Calculated properties

interstitial H defect in the near-interface region of a SiO₂/4H-SiC(11-20) stack, host a-SiO₂, depth from interface 1: 4.3 Å, bonded neighbors: 1 O at q = +1, 1 Si at q = -1 by HISS (remark: one site in one model; shallow levels aren't counted) → equilibrium charge state for EF = E_VBM of 4H-SiC 1 e, lowest-formation-energy charge state at the 4H-SiC conduction band minimum -1 e